Simulation summary

compound & symmetry & functional & result \\
\hline
C22H30N4O6 & P-1, no. 2 & r2SCAN+rVV10 & average Bader volume per C atom 9.2 Å3; average Bader volume per H atom 5.7 Å3; average Bader volume per O atom 17.1 Å3; average Bader volume per N atom 11.4 Å3 \\
InCu & P6/mmm, no. 191 & r2SCAN & reflectivity (450 nm) 74 %; reflectivity (550 nm) 70 %; reflectivity (633 nm) 69 %; reflectivity (650 nm) 69 % \\
AlMo6W5 & Immm, no. 71 & r2SCAN & imaginary part of the dielectric constant due to interband transitions at 0.5 eV 105; imaginary part of the dielectric constant due to interband transitions at 0.75 eV 53; imaginary part of the dielectric constant due to interband transitions at 1 eV 47; imaginary part of the dielectric constant due to interband transitions at 1.25 eV 38; imaginary part of the dielectric constant due to interband transitions at 1.5 eV 34; imaginary part of the dielectric constant due to interband transitions at 2 eV 28 \\
Zn2AuPd2Sc & P-3m1, no. 164 & r2SCAN & modulus of the palladium nuclear quadrupole coupling e²Qq/h 34.9 MHz; frequency of the uppermost Pd NQR line 10.5 MHz; EFG V_zz (Zn) 0.33 ×10²¹ V/m²; (V_xx − V_yy)/V_zz at the Zn site 0.00; modulus of the zinc nuclear quadrupole coupling e²Qq/h 0.977 MHz; frequency of the uppermost Zn NQR line 0.293 MHz \\
Ta2Co2O7 & C2/m, no. 12 & HSE06 & largest absolute integrated magnetization in any Co atomic sphere 2.61 μB \\
CoCa5O6 & C2/m, no. 12 & r2SCAN+U shifted to the HSE06 gap & absorption threshold for vertical transitions at α = 1 μm⁻¹ 4.64 eV; theoretical E_onset − E_g 0.38 eV; absorption threshold for vertical transitions at α = 10 μm⁻¹ 5.96 eV; optical absorption coefficient for vertical transitions at a wavelength of 589 nm 0.00 per μm; theoretical maximum power conversion efficiency of a 0.5 μm thick solar cell from direct absorption 0.0 % \\
Sr3Sb2O & Cmcm & r2SCAN+rVV10 & 5s-projected electron count per Sb site in the occupied bands 1.8; antimony 5s band centre (filled states only, Fermi level at zero) -8.49 eV; 5p-projected electron count per Sb site in the occupied bands 4.4; antimony 5p band centre (filled states only, Fermi level at zero) -1.59 eV; 2p-projected electron count per O site in the occupied bands 5.4; oxygen 2p band centre (filled states only, Fermi level at zero) -2.92 eV \\
IrNi4Co4 & I4/mmm, no. 139 & r2SCAN & cobalt 3d density of states at the Fermi energy per eV per cobalt atom 0.95; nickel 3d density of states at the Fermi energy per eV per nickel atom 0.94; iridium 5d density of states at the Fermi energy per eV per iridium atom 0.70 \\